Formula & Symmetry & Case & Theory & a-axis lattice constant [Å] & c [Å] & Average distance from the dopant site to its nearest neighbor [Å] & ΔV/V (per-atom volumes) [%] \\
\hline
trigonal Al$_2$InScO$_6$ & P$\bar{3}$m1 & Cl dopant on an O site (Cl$_{\mathrm{O}}$) (site 2 of 3), 1 in 24 & r²SCAN & 3.256 & 12.07 & 2.234 & 4.186 \\